Calculated properties

optB88-vdW predicts that I substituting for Te in La2AsTe in R3m (1 in 13) has a density of states within about 0.4 eV of the Fermi energy of 0.539 states/eV per atom.
PBEsol predicts that tetragonal Cs₂AsF₅ in I4mm (remark: without LO-TO splitting) has an ω_max(Γ) of 592 cm^-1.
PBEsol gives Ca4Ag3Bi8 in P-4m2 an a-axis lattice constant of 4.636 Å and a length of lattice vector c of 19.04 Å.
r²SCAN0 gives Zn3Cd5Hg2Se2Te8 in Pm a calculated band gap Eg of 1.68 eV.
PBEsol predicts that Ag on the Cu site (Ag_Cu) in tetragonal Rh₄CuZnGa₂ in P4/mmm (substitution level 1/4) has a substitution energy E_sub of 0.88 eV.
HSE12s gives a neutral Ru vacancy defect (Vac_Ru) in cubic BaRuIn₃ in Pm-3m (40 atoms per supercell) a density of states within about 0.4 eV of the Fermi energy of 0.425 states/eV per atom.
HSE06 predicts that the (100) surface of MgAgCu2 in I-4m2 (5.8 Å film) (remark: doubtful) has a work function Φ of 4.12 eV.
r2SCAN predicts that monoclinic CdGePAs in Cc has a cell volume per atom of 23.8 A^3/atom.
r²SCAN+SOC predicts that a neutral V-on-Sb antisite (next to 10 Ti) in Ti10VSb5 in C2 (32-atom cell) has a density of states within about 0.4 eV of the Fermi energy of 0.933 states/eV per atom.
r2SCAN predicts that NaOsF6 in C2 has a maximum spin magnetic moment on a single atom of 2.281 Bohr magnetons.
EV93 gives MgAlGaO4 in Cm a relative permittivity εr (electronic contribution, averaged over directions) of 3.306 and a direction-averaged n(0) of 1.818.
HSE06 gives SiO2 in Pnnm a calculated largest energy gap near the Fermi level of 7.381 eV and a calculated E_LUMO − E_HOMO of 7.381 eV. Experiment gives SiO2 (quartz, P3121) a band gap of 9.0 eV (approximate).
MS0 gives a neutral Ti vacancy (next to 6 N) in Ti3GaCN in P-3m1 (48-atom cell) a density of states within about 0.4 eV of the Fermi energy of 0.337 states/eV per atom.
r2SCAN predicts that the (001) surface of RuSe2 in Pa-3 (6.0 Å film) has a valence band maximum below the vacuum level of 5.03 eV.
rMS-RPBEl gives the (100) surface of YScSi in I4/mmm (8.3 Å film) a work function Φ of 3.07 eV.
PBEsol+DMFT gives a neutral C vacancy defect (Vac_C) (next to 1 Mo and 3 Si) in tetragonal MoSi₇C₈ in I-4m2 (32 atoms per supercell) a max. long-lived d moment (PM state) of 1.142 Bohr magnetons and a maximum equal-time d-shell moment of 2.056 Bohr magnetons.